DFT results

r²SCAN predicts that an O atom (bonded to 2 In and 1 Ga at 1.95 to 2.07 Å) in underdense amorphous InGaZnO4 of density 5.24 g/cm³ (defect-free quenched configuration #6) (remark: such values missed their lab check; a learned potential made the glass) has a ¹⁷O NMR quadrupolar coupling parameter C_Q of 5.43 MHz and a η (EFG) of 0.46.